When Sr-site Sc (ScSr) in layered perovskite distrontium ruthenate (1/10 substitution) is calculated with vdW-DF3-opt1, the density of states within about 0.4 eV of the Fermi energy is 0.487 states/eV per atom.

When Zr-site Mn (MnZr) in ZnAuZrSc (space group P4mm, #99) (1/8 substitution) is calculated with GGA-PBEsol, the density of states within about 0.4 eV of the Fermi energy is 0.840 states/eV per atom, the spin polarisation in the vicinity of the Fermi level is -3.19 %, the cell spin magnetic moment is 4.09 μ_B and the highest spin magnetic moment among all atomic sites is 3.875 μ_B.

When NiCo7B8 (space group Pm, #6) is calculated with HSE06 hybrid DFT, the density of states within about 0.4 eV of the Fermi energy is 0.169 states/eV per atom.

When PtCuCaGe2 (space group I-4m2, #119) is calculated with HISS, the density of states within about 0.4 eV of the Fermi energy is 0.347 states/eV per atom.